Simulation summary

AuCu5Co4Hf6 (No. 38), P = 16 GPa
functional: GGA-PBEsol
V/N: 14.0 Å³/atom

Rh3CoSb4S4 (No. 146)
functional: HSE
V/N: 17.7 Å³/atom

B4P3As (Amm2)
functional: GFN1-xTB (tight binding)
remark: doubtful
m_e*: 0.44 mₑ

MoNb2TaC4 (No. 1), chemically ordered, P1
functional: DFT-LDA
remark: doubtful: the cells may differ in a second way, such as a distortion that only some of them made, so their differences needn't come from the stated change
near-Fermi-level density of states (DOS, window half-width ≈ 0.4 eV): 0.310 states/eV per atom

Cd3MgS2Se2 (No. 160)
functional: HSE
calculated smallest direct gap: 1.307 eV

SnZr2SSe5 (No. 156)
functional: HSE06+D3(BJ)
calculated band gap: 1.01 eV

Sn2Hg2STe3 (No. 47)
functional: HSEsol
calculated band gap: 0.00 eV

ordered Cd0.75Hg0.25S (No. 160)
functional: Stillinger-Weber (force field)
V/N: 24.9 Å³/atom

TiTaO4 (P21/c)
functional: M06-SX
calculated band gap: 2.36 eV

AgSc2CSn (P4/mmm)
functional: AM05
power reflection coefficient at 589 nm: 47.98 %
optical constant n at 589 nm: 3.093
589 nm extinction coefficient: 2.651
optical constant n at 193 nm: 1.479
193 nm extinction coefficient: 1.865

ordered GaSe0.5S0.5 (No. 8), uniaxial ε_[100] = -3%, ε_⊥ = 0
functional: HSE06+D3
calculated smallest direct gap: 2.556 eV
strain energy E_s: 7.374 meV/atom
uniaxial stress σ (positive in tension): -3.051 GPa

K2MgCl2Br2 (I4/mmm)
functional: PET-OMat-S (machine-learned potential)
V/N: 30.1 Å³/atom

CH4N2O (No. 18), P = 1 GPa
functional: rVV10
lowest optical phonon frequency at Γ (imaginary shown as negative): 96.45 1/cm

Al2CuNiCo (No. 156), P = 12 GPa
functional: r²SCAN
change in cell volume: -6.639 %

In2Sn2Te5 (No. 164)
functional: LAK
near-Fermi-level density of states (DOS, window half-width ≈ 0.2 eV): 0.170 states/eV per atom

Ni6FeHf (No. 123), uniaxially strained by +2% along [001]
functional: AM05
near-Fermi-level density of states (DOS, window half-width ≈ 0.2 eV): 0.569 states/eV per atom
spin polarization ratio near the Fermi energy: -30.63 %
maximum spin magnetic moment on a single atom: 2.985 μ_B

As2S7 (No. 2)
functional: PET-OMAD-S+D3(BJ) (machine-learned potential)
incompressibility: 25 GPa

VAlMg2O6 (No. 146)
functional: SevenNet-l3i5 (machine-learned potential)
lowest optical phonon frequency at Γ (imaginary shown as negative): 190.8 1/cm

Zr2W2N3 (C2/m), +0.8% uniaxial strain along [100]
functional: HISS
V/N: 12.2 Å³/atom

PbFe3Te2 (No. 194)
functional: optB88-vdW
magnetic moment: 1.14 μ_B/atom

AgNi3Co4 (No. 115)
functional: EAM (force field)
lowest optical phonon frequency at Γ (imaginary shown as negative): 110.5 1/cm

rock-salt indium mononitride
functional: GGA-PBEsol
near-Fermi-level density of states (DOS, window half-width ≈ 0.2 eV): 0.021 states/eV per atom
energy per atom referenced to the R3m structure: 156.9 meV/atom

Ag8Ni (No. 139)
functional: EAM (force field)
arithmetic mean of the Voigt and Reuss shear moduli: 35.10 GPa
Young's modulus (Voigt–Reuss–Hill average): 95.31 GPa
C11: 168.8 GPa
C12: 65.86 GPa
C13: 99.32 GPa
C33: 137.5 GPa

Zr6CSb (No. 148)
functional: r²SCAN
near-Fermi-level density of states (DOS, window half-width ≈ 0.2 eV): 0.525 states/eV per atom